Calculated properties

| Crystal | Space group | Case | Theory | Remark | Result |
|---|---|---|---|---|---|
| CHCHNH2* → CHCHNH* + H* on Co/Si-terminated CoSi2(110) | - | - | rev-vdW-DF2 | - | N-H distance in the transition state (breaking bond) 1.38 Å; magnitude of the transition state's imaginary frequency (rigid slab) 1197 cm-1; net Bader charge on the adsorbate in the transition state -0.83 e; zero-point correction to the forward barrier -0.19 eV |
| indium gallium zinc oxide (InGaZnO4) | P2/m, No. 10 | W(In)-Zn(Ga) pair, Ga and Zn ordered in rows, charge +1, spin 1/2, on the In site with 6 O at a mean 2.19 Å, about C1 symmetry, nucleus: Ga with 5 O at 1.84 to 2.12 Å, 3.63 Å from the atom with the most spin | r²SCAN on HSE06 geometries | the isotropic part lacks core polarization; in a test radical the isotropic part was over 25% off the all-electron value | isotropic ⁶⁹Ga hyperfine coupling a 40.6 MHz; axial ⁶⁹Ga hyperfine coupling b (A∥ = a + 2b) 1.74 MHz |
| reaction Hf(CH3O)(MeCp)(CH3)* → Hf(CH3O)(MeCp)* + CH3* on Hf/N-terminated HfN(100) | - | - | optB88-vdW//rev-vdW-DF2 | this method puts whole depositions too far uphill | reaction energy (each species adsorbed separately) 0.13 eV |
| ceria (CeO2) | Fm-3m | interstitial Ar, with the pure elements as reservoirs | r²SCAN with HSE06 band edges | a lower state may be missing; not checked against measurements | formation energy with Fermi level in mid gap 5.35 eV; most stable charge with Fermi level in mid gap 0.00 e |
| a-In–Ga–Zn–O with cation ratio In:Ga:Zn = 2:1:3 | - | O atom (bonded to 2 In and 1 Zn; 3.26 Å from the defect) at an O vacancy (charge 0; the missing O was bonded to 3 In; nearest metals In at 1.9 Å, In at 2.0 Å, In at 2.6 Å, Ga at 2.7 Å and Ga at 3.2 Å) | HSE06 on r²SCAN geometries | such values missed their lab check; a learned potential made the glass | quadrupole coupling C_Q of ¹⁷O 3.29 MHz |
| SiGe (F-43m) with a substitutional magnesium concentration of 1.5×10²¹ cm⁻³ (6.25% of the silicon sublattice) | - | neutral dopants arranged periodically in an ordered alloy, fixed undoped r2SCAN cell, without spin-orbit interaction | TASK on r²SCAN geometries | the same calculation in HSE06 missed its lab check | optical effective mass (undoped host with as many holes in rigid bands) 0.364 m_e; unscreened plasma energy (undoped host with as many holes in rigid bands) 3.33 eV |
| Ga dangling bond with three N back-bonds plus an added O atom near the interface between Si3N4 and the polar faces of Al0.25Ga0.75N | - | within Al0.25Ga0.75N at 0.6 Å from interface 1, formed by Si3N4 and the metal-polar (0001) surface of Al0.25Ga0.75N | DFT-HSE06 | one site in one model; the site was built around H, so may be tight; a lower structure may be missing; the passivant also bonds to other atoms; not checked against measurements | passivation reaction energy (negative if exothermic) exchanging atoms with O2 molecules (Fermi level at mid-gap of Al0.25Ga0.75N) -2.78 eV; passivation reaction energy (negative if exothermic) from H2O, releasing H2 (Fermi level at mid-gap of Al0.25Ga0.75N) -0.16 eV |
| wurtzite AlN | P63mc | interstitial Ru, charge +2, no free-carrier scattering, 1e20 defects/cm³ | HSE06 (partly with r²SCAN force constants) + T-matrix and Boltzmann transport | the same calculation in r2SCAN missed its lab check on dopants that give free carriers; the defect's scattering is probably a little low | mean phonon-defect scattering rate (2 THz) 2.3 ns⁻¹; mean phonon-defect scattering rate (3 THz) 14 ns⁻¹; mean phonon-defect scattering rate (4 THz) 54 ns⁻¹; mean phonon-defect scattering rate (6 THz) 230 ns⁻¹; mean phonon-defect scattering rate (8 THz) 160 ns⁻¹; mean phonon-defect scattering rate (12 THz) 190 ns⁻¹ |
| Pt(MeCp)Me3 adsorbed on a free monolayer of WS2 | - | coverage 0.72 per nm², intact | r²SCAN+rVV10 | - | deformation energy of the surface 0.00 eV; deformation energy of the adsorbate 0.01 eV; interaction energy of the deformed adsorbate and surface -0.56 eV; nonlocal dispersion term of the adsorption energy -0.47 eV |
| hexagonal La2O3 | - | Ge(La)-Ge(La) pair, charge +1, spin 1/2, about C1 symmetry, nucleus: Ge with 4 O at 1.75 to 1.79 Å, part of the defect, 3.76 Å from the atom with the most spin | PBEsol on HSE06 geometries | this charge is never the stable one | quadrupole coupling eQVzz/h of ⁷³Ge -18.9 MHz; net spin on the atom (in its Voronoi cell) 0.002 electrons |
| magnesium oxide (MgO) | Fm-3m, No. 225 | Mn(Mg) center, charge 0, spin 5/2, about Oh symmetry, nucleus: Mn with 6 O at 2.16 Å, part of the defect and with the most spin | DD-PBE0 on HSE06 geometries | transition-metal guests' couplings missed their lab check; the orbital term is left out, and may be large | isotropic ⁵⁵Mn hyperfine coupling a -165 MHz; axial ⁵⁵Mn hyperfine coupling b (A∥ = a + 2b) 0.00 MHz |
| t-HfO2 (space group P42/nmc) co-doped with 6.25% Al and 6.25% Gd on cation sites plus 3.12% compensating V_O per O site | - | zero pressure, one Hf28Al2Gd2O62 SQS | DFT-PBEsol | the same calculation in r2SCAN+rVV10 missed its lab check; the polar phase is strongly distorted; the tetragonal cell is distorted, and is tetragonal only on average | energy relative to the polar Pca21 phase -40.9 meV per formula unit |
| amorphous In-Ga mixed oxide with a molar In-to-Ga ratio of 1:5 | - | In atom (bonded to 6 O; 2.77 Å from the defect) at an O vacancy holding two H (charge +2; as one H on metal and a hydroxyl; the missing O was bonded to 1 In and 2 Ga; nearest metals Ga at 1.8 Å, Ga at 1.9 Å, In at 2.3 Å, Ga at 3.1 Å and Ga at 3.3 Å) | HSE06 on r²SCAN geometries | such values missed their lab check, which had only other elements; a learned potential made the glass | quadrupole coupling C_Q of ¹¹⁵In 231 MHz |
| rearranged form of bare monoclinic ZrO2(001), after replacing 2.8 O per nm² by S | - | reaction O(surface) + 1/2 S2(g) → S(surface) + 1/2 O2(g), simulation cell with a 1.07 nm² cross-section parallel to the surface | HSE06//r²SCAN+rVV10 | not checked against measurements | mean reaction energy (from zero up to this coverage) 1.47 eV |
| pristine (0001) facet of Ru | - | ordered monolayer of the carboxylic acid C7H5F9O2 (R-COOH → RCOO* + ½ H2, R = 1H,1H,2H,2H-perfluorohexyl), molecular coverage 2.65 nm⁻², 1 per periodic cell | optB88-vdW on rev-vdW-DF2 geometries | not checked against measurements; noisy by about 0.05 eV | work function of the uncoated surface 5.33 eV |
| hydroxylated (101) face of α-cristobalite SiO2 with 4.9 OH nm⁻² present as single silanols | - | band of the Si-O stretch of OH bonded to Si (mixed with the motion of the slab's own bonds; 2 modes per cell) at the reacting site before the step O-HfI3* + H → O-HfI2* + HI (earlier: HfI4 binds at O-H and loses I as HI), cell covering 1.6 square nanometres | DFT-PBEsol | not checked against measurements; rough, from few k-points | infrared intensity (per cell, summed over both in-plane directions) 72 km/mol |
| rutile TiO2 | - | Rh(Ti) center | DFT-HSE06 | a charge may not be stable; less sure for a partly filled d or f shell; the host's gap is unsure | transition level above valence band (+1/0) 0.82 eV; transition level below conduction band (+1/0) 2.60 eV |
| Ta5N6 | P63/mcm | Na migration by the interstitial mechanism | optB86b-vdW on r²SCAN geometries | not checked against measurements; a lower path may be missing; may be a little too low, as the path may rely on the cell's periodic images | migration barrier (within the (001) plane) 5.06 eV; upper bound on the migration barrier (in all three dimensions) 8.46 eV; solution energy at the highest saddle (against bulk Na) 5.43 eV |
| a shorted capacitor of polar (Pca21) HfO2 (001) between W(110) electrodes | - | 8 cation planes thick, bcc W strained to fit the film, abrupt single-domain model, polarization counted from cubic fluorite, with 1 O added for each outermost cation at its top interface | RPBE on r²SCAN+rVV10 geometries | not checked against measurements | difference between the polarities in the two interfaces' mean electron barrier (polarized up minus down) -0.40 eV; energy difference between the polarities (polarized up minus down) 0.16 J/m² |
| amorphous In-Ga mixed oxide with a molar In-to-Ga ratio of 2:1 | - | O atom (bonded to 3 In and 1 Ga; 3.84 Å from the defect) at an O vacancy (charge +2; the missing O was bonded to 3 In; nearest metals In at 2.2 Å, In at 2.3 Å, In at 2.5 Å, In at 3.4 Å and In at 3.4 Å) | HSE06 on r²SCAN geometries | such values missed their lab check; a learned potential made the glass | quadrupole coupling C_Q of ¹⁷O -2.69 MHz |
| Hf0.5Zr0.5O2 in the tetragonal P42/nmc structure with Ag replacing 6.25% of the cations, charge-balanced by vacancies on 4.69% of the O sites | - | zero pressure, one Hf15Zr15Ag2O61 SQS | r²SCAN+rVV10 | this method missed its lab check; the tetragonal cell is distorted, and is tetragonal only on average | mean static permittivity (at fixed strain) 28.3; lowest principal static permittivity (at fixed strain) 25.5; middle principal static permittivity (at fixed strain) 28.4; highest principal static permittivity (at fixed strain) 31.1 |
| oxygen vacancy in amorphous In–Ga–O (In:Ga = 1:1) | - | Δμ = 0 relative to ½O2, EF = CBM, sample 4 with 180 atoms | HISS | a learned potential made the glass; not checked against measurements | formation energy at the most stable site (charge +2) 2.78 eV |
| cleavage of SiH2Cl2* into SiHCl2* and H* on the (100) face of Co/Si-terminated CoSi predosed with 1.3 iPr-amd per square nanometre | - | 1.56 nm² cell, iPr-amd: N,N'-diisopropylacetamidinate | harmonic transition-state theory on rev-vdW-DF2 | this method missed its lab check on clean surfaces' barriers | log10 of the backward rate constant in s⁻¹ (300 °C, per site at unit coverages) 9.0; log10 of the reaction probability per collision from the gas (300 °C, if the layer doesn't block it) 0.0 |
| β-Si3N4(0001), bare and reconstructed | - | one impact of a neutral 25 eV Cl atom, incident along the normal, aimed at a point 0.1 Å from the highest Si atom, on a line that passes 0.10 Å from Si 0.6 Å below the top and 1.66 Å from N at the top, slab at 0 K, at the moment of the greatest force on the projectile | DFT-r2SCAN | not checked against measurements; one trajectory, not a mean | potential energy (relative to the slab at rest and the projectile far away) 13.92 eV |
| gaseous InH2(OSiMe3) | - | name: dihydrido(trimethylsiloxo)indium | binary-encounter-Bethe (BEB) theory on G0W0 levels//ωB97X-D3(BJ) | not checked against measurements | total electron-impact ionization cross section at 12 eV 0.596 Å²; total electron-impact ionization cross section at 15 eV 2.75 Å²; total electron-impact ionization cross section at 20 eV 7.40 Å²; total electron-impact ionization cross section at 30 eV 13.7 Å²; total electron-impact ionization cross section at 50 eV 18.9 Å²; total electron-impact ionization cross section at 70 eV 19.9 Å² |
| HfZrO4 | Pc | S on O's site, on the O site with 2 Hf + 2 Zr neighbours at a mean 2.19 Å, net spin 0 μB at charge +6 and 1 μB at charge +5 | HISS | it has rearranged away from the named sites; one charge is never the lowest (negative U); an unsure charge correction; a lower structure may be missing; the host also self-traps holes; such values missed their lab check | emission width at 0 K (hole capture at charge +5) 0.63 eV |
| polar orthorhombic HfO2 | Pca2_1, No. 29 | Si(Hf)-Si(Hf) pair, charge -1, spin 1/2, about C1 symmetry, nucleus: Si with 6 O at 1.79 to 1.87 Å, part of the defect, 3.12 Å from the atom with the most spin | DD-PBE0 on HSE06 geometries | this charge is never the stable one; the electron may be partly the host's own; the isotropic part lacks core polarization | isotropic ²⁹Si hyperfine coupling a -39.0 MHz; axial ²⁹Si hyperfine coupling b (A∥ = a + 2b) -1.91 MHz |
| gas-phase dissociation BMe2(acac) → BMe2 + acac | - | acac: acetylacetonato | r²SCAN-D4//ωB97X-D3(BJ) | not checked against measurements | bond dissociation energy at 0 K 5.37 eV |
| tantalum sulfide (TaS3) | C2/m, No. 12 | relaxed using the r2SCAN functional, b the shortest axis and a the longest | r²SCAN with spin–orbit coupling | without dispersion, so weakly bound layers or chains may lie too far apart | mean Fermi velocity 5.58 ×10⁵ m/s |
| polar orthorhombic HfO2 (space group 29) with cation-site Nd at 6.25% and compensating O vacancies on 1.56% of the O sublattice | - | (111)-oriented film at +2% epitaxial strain, biaxial, one Hf30Nd2O63 special quasirandom structure, uniform switching in which polar layers become spacers and vice versa | DFT-PBEsol | not checked against measurements | energy of the reversed state relative to the start, with the dopants left in place 11.8 meV per formula unit; spontaneous polarization (half the charge switched along c) 40.2 μC/cm² |
| bulk CaF2 | Fm-3m | etch reaction CaF2(s) + 2 HNMe2(g) → Ca(NMe2)2(g) + 2 HF(g) | ωB97M-V//r²SCAN+rVV10 | only r2SCAN+rVV10 has a lab check's verdict | overall reaction energy per atom removed 7.98 eV |
| SiH2F2(g) + SiH4(g) → 2 SiH3F(g) | - | - | PW6B95-D3(BJ)//ωB97X-D3(BJ) | not checked against measurements | reaction enthalpy at 298 K 27.1 kJ/mol |